compound; case; theory; remark; result
crystalline BP (F-43m) containing 3.12 Te_P impurities per hundred P sites (1.3×10²¹ cm⁻³); neutral dopants on a regular lattice, r2SCAN cell of the dopant-free crystal, SOC off; HSE06 on r²SCAN geometries; this method missed its lab check; "calculated band gap change of the undoped host at the same electron concentration in a jellium background -0.033 eV; optical effective mass m*_opt of the dopant-free host with as many extra electrons and a uniform neutralizing background 0.407 mₑ; unscreened ħω_p (undoped host, same electron count, jellium background) 2.13 eV"
heavily doped InSb (F-43m) with 3.12% substitution of Sb by Te ([Te] = 4.5×10²⁰ cm⁻³); ordered neutral dopants, r2SCAN+rVV10 lattice parameters of the pristine host, spin-orbit coupling neglected; LAK on r²SCAN geometries; the same calculation in HSE06 missed its lab check; calculated band gap change of the undoped host at the same electron concentration in a jellium background -0.005 eV